inverse Heusler Mn₂CoSi by DFT (r2SCAN) -> modulus of rigidity 117 GPa, Young's modulus 285 GPa
BaAg₂Al₃ (space group P6/mmm) by DFT (r2SCAN) -> modulus of rigidity 41 GPa, Young's modulus 102 GPa